DFT results

Compound, System, Functional, Remark, Result
β-Si3N4(0001) surface with 6.0 NH2 and 6.0 NH groups per nm², "etch step (*N)2(*NH)Si(NH2) + HI(g) → (*N)2(*NH)SiI + NH3(g) (HI replacing NH2), simulation cell with a 1.50 nm² cross-section parallel to the surface", r2SCAN+rVV10, this method missed its lab check on barriers; a higher saddle may lie on the way; the saddle covers only a later part of the step; the saddle covers only part of the step; the saddle may be that of another motion, "activation energy of the reverse reaction, measured from the adsorbed products 1.28 eV"
"OH-terminated α-cristobalite SiO2(101), 4.9 single SiOH/nm²", "reaction O-Hf(NEtMe)3* + MeNH2 → O-Hf(NHMe)(NEtMe)2* + HNEtMe (co-reactant's ligand exchange; following O-H* + Hf(NEtMe)4 → O-Hf(NEtMe)3* + HNEtMe; the grafted Hf is bonded to one O and one OH of the surface), cell cross-section 1.63 nm² parallel to the surface", r2SCAN+rVV10, this method missed its lab check on barriers; a barrierless path may exist; a lower path may exist; other bonds change too, reverse reaction barrier relative to the adsorbed product state 0.97 eV
ordinary oxygen site in the vicinity of the interface of amorphous SiO2 on amorphous InGaZnO4, "2.2 Å into the amorphous InGaZnO4 from interface 1, total charge +1, reaction: O-H → H on another O, sought towards the channel's middle", HSE06, one path at one site in one model; the products have a lower arrangement; not checked against measurements, ETS − EFS 0.40 eV; energy change of the reaction (products minus reactants) 0.12 eV
Si(110) slab with the remaining surface sites capped by H atoms, "reaction SiH2CH3* + H* → SiH2* + CH4(g) (elimination from an adsorbed fragment; the group's CH3 leaves with the other site's H) at two bonded surface atoms (Si-SiH2CH3 and Si-H), calculated in a cell of 1.25 square nanometers", HSE06-D3(BJ)//r2SCAN+rVV10 with a CCSD(T) cluster correction, not checked against measurements; the path's product lies well above the lowest, reverse barrier height measured from the adsorbed product state 0.58 eV